Within OFR2, SrSbBiO6 [P312] (+3% uniaxial strain along [11-20]) is found to have an energy relative to the unstrained cell of 5.591 meV/atom and a uniaxial stress, positive in tension of 4.045 GPa.

4H-carborundum [P6_3mc, No. 186] (-0.5% (11-20) biaxial strain) was studied in DFT (PBEsol), where its energy relative to the unstrained cell equals 1.129 meV/atom and its mean in-plane stress, positive in tension equals -2.775 GPa.

β-elemental tin [I4_1/amd, No. 141] (+1% [001] uniaxial strain, lateral dimensions fixed) was studied in GFN1-xTB (tight binding), where its energy relative to the unstrained cell equals 1.889 meV/atom and its uniaxial stress, positive in tension equals 2.894 GPa.

Within PET-OMat-S (machine-learned potential), CdSnAsSb [R3m, No. 160] (+4.5% [0001] uniaxial strain, lateral dimensions fixed) is found to have an energy relative to the unstrained cell of 10.70 meV/atom and a uniaxial stress, positive in tension of 2.087 GPa.

Heusler TiCu2Al (-1% (110) biaxial strain) was studied in EAM (force field), where its energy relative to the unstrained cell equals 1.336 meV/atom and its mean in-plane stress, positive in tension equals -1.520 GPa.

Sc2ZnAl [P4/mmm, No. 123] ((110)-plane biaxial strain: +3%, cell clamped out of plane) was studied in PET-OMAD-S (machine-learned potential), where its energy relative to the unstrained cell equals 18.07 meV/atom and its mean in-plane stress, positive in tension equals 4.898 GPa.

Within r2SCAN meta-GGA, coesite (silicon dioxide) (+0.5% (010) biaxial strain) is found to have an energy relative to the unstrained cell of 0.445 meV/atom and a mean in-plane stress, positive in tension of 1.246 GPa.

Within PBEsol+D3(BJ)+SOC, FrCdCl3 [Pm-3m] (+1.5% shear strain between [110] and [001]) is found to have an energy relative to the unstrained cell of 0.301 meV/atom and a shear stress of 0.233 GPa.

Within DFT (PBEsol), YSc2InN4 [I4/mmm, No. 139] (+2% [110] uniaxial strain, lateral dimensions fixed) is found to have an energy relative to the unstrained cell of 5.163 meV/atom and a uniaxial stress, positive in tension of 6.638 GPa.

Within SCAN+rVV10, Sc2GeSb2Te7 [P-3m1] (+2% biaxial strain in the (0001) plane, other dimensions held) is found to have an energy relative to the unstrained cell of 6.395 meV/atom and a mean in-plane stress, positive in tension of 1.687 GPa.

CdLa3O [Pm-3m, No. 221] (under uniaxial strain of -1% in the [110] direction) was studied in DFT (PBEsol), where its energy relative to the unstrained cell equals 0.656 meV/atom and its uniaxial stress, positive in tension equals -0.857 GPa.

thortveitite-type indium pyrosilicate (under uniaxial strain of +1% in the [001] direction) was studied in r2SCAN+D3(BJ), where its energy relative to the unstrained cell equals 0.575 meV/atom and its uniaxial stress, positive in tension equals 1.564 GPa.

Rb3KI4 [Cmmm] (-2% biaxial strain in the (001) plane) was studied in DFT (PBEsol), where its energy relative to the unstrained cell equals 2.444 meV/atom and its mean in-plane stress, positive in tension equals -0.430 GPa.

Within HSE06 hybrid DFT, InGa5As3Sb3 [P3m1, No. 156] ((0001)-plane biaxial strain: +2.4%, cell clamped out of plane) is found to have an energy relative to the unstrained cell of 13.29 meV/atom and a mean in-plane stress, positive in tension of 3.437 GPa.

Within r2SCAN meta-GGA, BaS2 [I4/mcm] (+0.5% biaxial strain in the (001) plane) is found to have an energy relative to the unstrained cell of 0.323 meV/atom and a mean in-plane stress, positive in tension of 0.472 GPa.

Within rVV10, Ca2In2S5 [P-3m1] (+0.8% biaxial strain in the (0001) plane) is found to have an energy relative to the unstrained cell of 0.896 meV/atom and a mean in-plane stress, positive in tension of 0.693 GPa.

CdSiN2 [I-42d, No. 122] (+2.4% (001) biaxial strain) was studied in optB88-vdW, where its energy relative to the unstrained cell equals 8.516 meV/atom and its mean in-plane stress, positive in tension equals 4.581 GPa.

Cu3Au-type Mn3Ge (+2% (001) biaxial strain) was studied in HSE06 hybrid DFT (remark: doubtful), where its energy relative to the unstrained cell equals 5.015 meV/atom and its mean in-plane stress, positive in tension equals 2.078 GPa.

Within rev-vdW-DF2, ZnInAlS4 [I-4] (+3% biaxial strain in the (100) plane) is found to have an energy relative to the unstrained cell of 6.719 meV/atom and a mean in-plane stress, positive in tension of 1.623 GPa.

MgNiTh2N4 [Pmm2, No. 25] (applied [001]–[100] shear of +1.5%) was studied in PET-MAD-S 1.6 (machine-learned potential), where its energy relative to the unstrained cell equals 0.433 meV/atom and its shear stress equals 0.545 GPa.

Within SOGGA, yttrium disilicide (YSi2) [P6/mmm, No. 191] (under uniaxial strain of +1.6% in the [0001] direction) (remark: doubtful) is found to have an energy relative to the unstrained cell of 2.013 meV/atom.

Within DFT (PBEsol), ScIn2GaN4 [C2/m, No. 12] ((010)-plane biaxial strain: +3%, cell clamped out of plane) (remark: doubtful: two programs disagree under PBEsol) is found to have an energy relative to the unstrained cell of 26.57 meV/atom.

Within HSE06 hybrid DFT, Ga5PAsSb3 [R3m, No. 160] (under uniaxial strain of +0.5% in the [11-20] direction) is found to have an energy relative to the unstrained cell of 0.231 meV/atom and a uniaxial stress, positive in tension of 0.544 GPa.

Within HSE06 hybrid DFT, chalcopyrite CuTlTe2 (-0.5% (001) biaxial strain) is found to have an energy relative to the unstrained cell of 0.265 meV/atom and a mean in-plane stress, positive in tension of -0.270 GPa.

Within PBEsol+D3(BJ), MgBe5S2Te4 [P3m1, No. 156] (under uniaxial strain of -3% in the [0001] direction) is found to have an energy relative to the unstrained cell of 7.982 meV/atom and a uniaxial stress, positive in tension of -4.161 GPa.

rock salt indium(III) nitride (-1.6% (110) biaxial strain) was studied in r2SCAN meta-GGA, where its energy relative to the unstrained cell equals 8.055 meV/atom and its mean in-plane stress, positive in tension equals -6.528 GPa.

Within TM, AlBAs2 [P-4m2, No. 115] (+0.5% (001) biaxial strain) is found to have an energy relative to the unstrained cell of 0.472 meV/atom and a mean in-plane stress, positive in tension of 0.857 GPa.

Within BEEF-vdW, CdI2-type silicon(IV) sulfide (+1% [11-20] uniaxial strain, lateral dimensions fixed) is found to have an energy relative to the unstrained cell of 1.000 meV/atom and a uniaxial stress, positive in tension of 1.753 GPa.

GeSi3 [R-3, No. 148] (under uniaxial strain of +0.5% in the [0001] direction) was studied in PET-OMAD-S (machine-learned potential), where its energy relative to the unstrained cell equals 0.114 meV/atom and its uniaxial stress, positive in tension equals 0.431 GPa.

MgFePt2 [P4/mmm, No. 123] (-0.5% (001) biaxial strain) was studied in EAM (force field) (remark: doubtful: it relaxed to a cell whose proportions differ from the given one's by over 8%), where its energy relative to the unstrained cell equals 0.348 meV/atom and its mean in-plane stress, positive in tension equals -0.734 GPa.

MgZn3Se2Te2 [P3m1, No. 156] (-2.4% (0001) biaxial strain) was studied in r2SCAN+D3(BJ), where its energy relative to the unstrained cell equals 10.19 meV/atom and its mean in-plane stress, positive in tension equals -2.685 GPa.

Within DFT (PBEsol), Cd3ZnSe3Te [Pm, No. 6] ((010)-plane biaxial strain: -2.4%, cell clamped out of plane) is found to have an energy relative to the unstrained cell of 12.26 meV/atom and a mean in-plane stress, positive in tension of -3.052 GPa.